DFT results

HLE17 predicts that Y incorporated on the Sc sublattice in AlGaScN<sub>3</sub> (space group Cmc2<sub>1</sub>) (1-in-4 replacement) has a computed widest gap near the Fermi level of 3.156 eV and a computed gap between filled and empty levels of 3.156 eV.
optB88-vdW gives neutral antisite Sn on the Ni sublattice in Sn<sub>2</sub>Ni (space group Fm-3m) (24-atom supercell) (remark: doubtful) a density of states within about 0.4 eV of the Fermi level of 0.529 states/eV per atom.
optB86b-vdW gives NiPt<sub>2</sub>Y<sub>3</sub> (space group P4/mmm) a density of states within about 0.2 eV of the Fermi level of 0.575 states/eV per atom.
PET-OMat-S (machine-learned potential) predicts that the ordered Ba<sub>0.5</sub>Sr<sub>1.5</sub>Zn (110) surface (space group P4mm) (8.3-Å-thick slab) has a surface energy of 0.33 J/m².
PET-OMat-S (machine-learned potential) gives Mn3Co7 (space group P4/mmm) (remark: not the ground state) a bulk modulus of 131 GPa.
r2SCAN gives the Al<sub>3</sub>RhCa<sub>2</sub> (10-10) surface (space group P6<sub>3</sub>/mmc) (14.4-Å-thick slab) a density of states within about 0.2 eV of the Fermi level of 0.525 states/eV per atom.
BLYP predicts that a neutral O vacancy (next to 1 Mn, 1 Sb and 1 Sn) in Sn<sub>2</sub>MnSbO<sub>8</sub> (space group Cmmm) (24-atom supercell) has a density of states within about 0.4 eV of the Fermi level of 0.088 states/eV per atom, a spin polarisation near the Fermi level of 86.12 %, a net spin moment of the cell of 8 μB and a largest spin moment on one atom of 3.512 μB.
HISS gives a nanosheet of Ga<sub>5</sub>InTe<sub>3</sub>Se<sub>3</sub> (space group Cm) (2-layer slab) (remark: doubtful) an electron affinity of 3.34 eV.
r2SCAN predicts that K2AuBr4 (space group P4/mmm) has an elastic constant C33 of 21.95 GPa, an elastic constant C44 of 6.11 GPa, a Poisson's ratio (Hill average) of 0.272, a longitudinal speed of sound in a polycrystal of 2.349 km/s, a transverse speed of sound in a polycrystal of 1.314 km/s and an elastic Debye temperature of 134.2 K.
optPBE-vdW gives a neutral Sn vacancy in SnNi<sub>2</sub>Ti<sub>2</sub> (space group P4<sub>2</sub>/mnm) (40 atoms per supercell, pure elements as reference) (remark: doubtful: it includes the strain energy of another functional's geometry) a formation energy of 2.79 eV.
SOGGA gives Zn<sub>4</sub>CuIr<sub>3</sub> (space group I4/mmm) (remark: doubtful: it includes the strain energy of another functional's geometry) a formation energy of -0.14 eV per atom.
r2SCAN gives Ni incorporated on the Ge sublattice in Mn<sub>2</sub>Ge (space group P6<sub>3</sub>/mmc) (1-in-12 replacement) a density of states within about 0.4 eV of the Fermi level of 0.601 states/eV per atom, a spin polarisation near the Fermi level of -34.13 %, a net spin moment of the cell of 82.17 μB and a largest spin moment on one atom of 3.666 μB.
r2SCAN predicts that a neutral Au interstitial in Au2InAl3 (space group P-4m2) (24-atom cell) has a largest shift of a host atom of 0.124 Å.
SCAN+rVV10 predicts that neutral antisite Rh on the Pt sublattice in Al<sub>2</sub>PtRh (space group Cmmm) (32 atoms per supercell, pure elements as reference) (remark: doubtful: it includes the strain energy of another functional's geometry) has a formation energy of -0.07 eV.
rSCAN gives Al<sub>6</sub>PtBa (space group P4/mmm) a density of states within about 0.4 eV of the Fermi level of 0.289 states/eV per atom.
GAM gives S incorporated on the P sublattice (site 2 of 2) in ordered TaAs<sub>0.4</sub>P<sub>0.6</sub> (space group P-6m2) (1-in-9 replacement) (remark: doubtful: it includes the strain energy of another functional's geometry) a substitution energy of 0.57 eV.
HSE06 gives a P-on-As substitution in NaFr₂AsBr₆ (space group Fm3̄m, No. 225) (1 in 4) a computed widest gap near the Fermi level of 3.055 eV and a computed gap between filled and empty levels of 3.055 eV.
HSE06 predicts that ordered AgAlS<sub>0.5</sub>Se<sub>1.5</sub> (space group C2) has a computed smallest direct gap of 2.511 eV.
N12 gives the InIr<sub>4</sub>Y<sub>5</sub> (110) surface (space group P4/mmm) (9.4-Å-thick slab) a work function of 3.22 eV.
LDA predicts that a neutral La vacancy (next to 3 As and 3 Sb) in La6Sb3As2Te (space group C2/m) (36-atom cell, from the pure elements) (remark: doubtful: it includes the strain energy of another functional's geometry) has a formation energy of 5.31 eV.
r2SCAN+rVV10 predicts that a neutral native S interstitial in NbHf<sub>3</sub>S<sub>8</sub> (space group P-3m1) (36 atoms per supercell, pure elements as reference) (remark: doubtful: it includes the strain energy of another functional's geometry) has a formation energy of 1.70 eV.
PET-OMAD-S (machine-learned potential) predicts that InLaMg<sub>2</sub>Si (space group I4mm) has a shear modulus (Hill average) of 27.42 GPa, a Young's modulus (Hill average) of 70.74 GPa, an elastic constant C11 of 80.61 GPa, an elastic constant C12 of 47.10 GPa, an elastic constant C13 of 41.31 GPa and an elastic constant C33 of 84.71 GPa.
SG4 gives a nanosheet of Mo<sub>3</sub>S<sub>2</sub>Se<sub>4</sub> a computed widest gap near the Fermi level of 1.696 eV and a computed gap between filled and empty levels of 1.696 eV.
r2SCAN predicts that the IrAsTe (010) surface (space group P2<sub>1</sub>/c) (12.3-Å-thick slab) has a mean distance to the nearest neighbour of 2.491 Å, a distance between the film's outermost nuclei of 11.07 Å and a shortest distance between two atoms of 2.357 Å.
WC gives a (001) film of Cu2Al (about 11 Å thick, with Sn for the outermost Al) a work function of 4.44 eV.
SevenNet-0 (machine-learned potential) gives Se substituting for P (site 4 of 6) in AlB2P3 (space group P3m1) (1 in 18) a substitution energy of -0.15 eV.
PBEsol+U gives the perovskite TiMnO<sub>3</sub> (001) surface (10.2-Å-thick slab) (remark: not the ground state) a magnetic moment of 1.00 μB per atom.
vdW-DF predicts that the ordered Sr<sub>0.8</sub>Ca<sub>0.2</sub>O (110) surface (space group I4/m) (22.6-Å-thick slab) has an electron affinity of 0.34 eV.
r2SCAN+SOC predicts that the In<sub>6</sub>MgCa<sub>2</sub> (11-20) surface (space group P-3m1) (9.6-Å-thick slab) has a computed band gap of 0.00 eV.
HSE06 gives Sn incorporated on the P sublattice in ordered CdGe<sub>0.5</sub>Si<sub>0.5</sub>P<sub>2</sub> (space group I-4) (1-in-20 replacement) (remark: doubtful: it includes the strain energy of another functional's geometry) a substitution energy of 1.92 eV.
PBEsol gives a neutral Co vacancy (site 2 of 3) in PtCo<sub>5</sub>Mn<sub>6</sub> (space group Immm) (24-atom supercell) a mean outward shift of the defect site's first shell of neighbours of -0.081 Å and a largest shift of a host atom of 0.094 Å.
PBEsol gives a neutral Te vacancy (next to 6 Sb) in AgSbTe<sub>2</sub> (space group P-3m1) (36-atom supercell) a density of states within about 0.4 eV of the Fermi level of 0.444 states/eV per atom.